compound & symmetry & system & method & remark & result \\
\hline
Ba2CaIn2Sb4 & C2/m & (010) surface, 5.1 Å film & DFT-HSE06 & - & computed band gap 0.32 eV \\
AgZnGaSe3 & Cm & (010) surface, 10.0 Å film & DFT-PBEsol & - & E_vac − E_CBM 4.22 eV \\
MgVO3 & Cmcm, no. 63 & - & DFT-PBEsol & - & maximum local spin moment 0.754 Bohr magnetons \\
CrN (chromium(III) nitride) & I4/m, no. 87 & - & DFT (LDA) & - & near-Fermi-level density of states (DOS, window half-width ≈ 0.2 eV) 0.820 states/eV per atom \\
MgScAu2 & P63/mmc, no. 194 & neutral Mg_Sc, 32-atom cell & DFT-r2SCAN & - & average outward relaxation of the first-neighbor shell around the defect 0.016 angstrom; largest displacement of a host atom 0.028 angstrom \\
InAl5N5P & Cm, no. 8 & neutral H_i, 36-atom cell & DFT-r2SCAN & - & largest displacement of a host atom 0.135 angstrom \\
Mg2GaPN4 & Pmn21 & - & DFT-HSE06 & - & incompressibility 174 GPa \\
Sr2CaP4 & Fdd2, no. 43 & - & GW (G0W0@PBEsol) & - & computed minimum vertical band gap 1.643 eV \\
Ti2NbRu6Al3(10-10) surface & P-3m1, no. 164 & 7.4 Å film & rev-vdW-DF2 & - & near-Fermi-level density of states (DOS, window half-width ≈ 0.2 eV) 0.745 states/eV per atom \\
Hf3Se & Cmcm, no. 63 & Nb_Hf (15-fold site), 1 in 18 & TM & doubtful: it includes the strain energy of another functional's geometry & substitution energy 0.69 eV \\
CoCu5 & Pm, no. 6 & - & DFT-r2SCAN & - & net magnetization 0.29 μB/atom \\
Na4AgI5 & R-3m & (11-20) surface, 8.9 Å film & DFT-r2SCAN & - & computed band gap 3.32 eV \\